DFT results

EAM (force field) gives the (0001) surface of δ-Al₃Ni₂ (9.7 Å thin film) a specific surface energy of 1.36 J m-2.
revTPSS predicts that the (10-11) surface of trigonal Te in P3121 (8.4 Å film) (remark: doubtful: it includes the strain energy of another functional's geometry) has a specific surface energy of 0.46 J m-2.
PET-OMat-S (machine-learned potential) predicts that the (100) surface of FeB-type titanium monosilicide in #62 (13.1 Å thin film) has a specific surface energy of 2.28 J m-2.
PBE gives the (11-20) surface of LiBiO₃ (lithium bismuthate) in #167 (5.5 Å thin film) a specific surface energy of 0.89 J m-2.
PBE gives the (101) surface of RhPb₂ intermetallic in #140 (6.7 Å thin film) a specific surface energy of 0.55 J m-2.
In experiments on Ti (P63/mmc), the mean surface energy is 1.7 J/m². LDA (VWN) gives the (0001) surface of hcp titanium (11.6 Å thin film) (remark: doubtful: it includes the strain energy of another functional's geometry) a specific surface energy of 2.15 J m-2.
r²SCAN predicts that the (001) surface of MnAu2 in I4/mmm (13.0 Å film) (remark: doubtful: it includes the strain energy of another functional's geometry) has a specific surface energy of 1.33 J m-2.
PBE gives the (110) surface of scandium tantalum germanide (ScTaGe₄) in #22 (8.9 Å thin film) a specific surface energy of 1.44 J m-2.
MACE-MPA-0 (machine-learned potential) gives the (010) surface of Sc2AlInN4 in Cm (6.3 Å film) a specific surface energy of 1.76 J m-2.
PBE predicts that the (100) surface of potassium sodium chloride (K₄NaCl₅) in #12 (19.1 Å thin film) has a specific surface energy of 0.33 J m-2.
MACE-MPA-0 (machine-learned potential) gives the (001) surface of Co₂CuAl intermetallic in #15 (4.1 Å thin film) a specific surface energy of 1.58 J m-2.
LDA gives the (11-20) surface of InAl4Sb5 in R3m (6.6 Å film) (remark: doubtful: it includes the strain energy of another functional's geometry) a specific surface energy of 0.69 J m-2.